According to DFT-r2SCAN, an O atom (bonded to 2 Ga and 1 Zn; 3.82 Å from the defect) at an O vacancy (charge +2; the missing O was bonded to 1 In, 1 Ga and 2 Zn; nearest metals Zn at 2.2 Å, Zn at 2.4 Å, In at 2.4 Å, Ga at 3.0 Å and In at 3.6 Å) in amorphous InGaZnO4 (remark: such values missed their lab check; a learned potential made the glass; includes a lasting rearrangement of the glass) has a nuclear quadrupole coupling constant C_Q of ¹⁷O of 3.96 MHz and an asymmetry ηQ of the quadrupole coupling tensor of 0.28.